We ran r2SCAN shifted to the HSE06 gap on tetragonal Cs3PtO4 (I4/mmm) and found that its refractive index at 589 nm (across c) is 2.75 and its refractive index at 589 nm (along c) is 2.01.

When triclinic C15H18FeLiN (P-1) is calculated with HSE06, the theoretical band gap is 4.7 eV.